Formula	Symmetry	Case	Method	Remark	Result
dissociative attachment process e + InF2(OH) → F + InF(OH)⁻ in the gas phase	-	-	r2SCAN-D4//ωB97X-D3(BJ)	not checked against measurements	thermochemical threshold energy at 0 K 1.70 eV
the reaction CH2CH2CCCHCHC* → CHCH2CCCHCHC* + H* on Ir(211)	-	-	harmonic transition-state theory on optB88-vdW//rev-vdW-DF2	the same calculation in rev-vdW-DF2 missed its lab check on barriers	log10 of the forward rate constant in s⁻¹ (200 °C) 9.6; log10 of the forward rate constant in s⁻¹ (300 °C) 10.2; log10 of the forward rate constant in s⁻¹ (400 °C) 10.7; log10 of the backward rate constant in s⁻¹ (300 °C, per site at unit coverages) 7.2
Si-substituted ZnO (P63mc, Zn-site dopant fraction 2.08%, dopant density 8.8×10²⁰ cm⁻³)	-	neutral dopants arranged periodically, fixed undoped r2SCAN cell, without spin-orbit interaction	HSE06 on r2SCAN geometries	not checked against measurements	band velocity relative to the undoped band's (corrected for the array's band folding, at the Fermi surface) 1.02; spectral weight kept by the unfolded band (at the Fermi surface) 97 %; share of the band on Si (at the Fermi surface) 0.5 %; share of the band on the replaced atom before doping (at the Fermi surface) 0.9 %
Al	Fm-3m	free-standing 0.69 nm thick (111) film, 3 atomic layers, with 7.3 Cl atoms/nm² adsorbed in an ordered layer on the top face	PBEsol on rescaled r2SCAN geometries	not checked against measurements; partly reconstructed from the ideal cut; the adsorbed atoms are so close that they probably repel and overlap	adsorption energy per Cl atom (against ½ Cl2, negative if bound, without zero-point energy) -1.62 eV